Calculations on Al5InN5As (space group Cm) with r²SCAN+rVV10 (remark: doubtful: it includes the strain energy of another functional's geometry) yield an enthalpy of mixing ΔH_mix from the P31m end members In6N5As and Al6N5As of 45.89 meV per atom.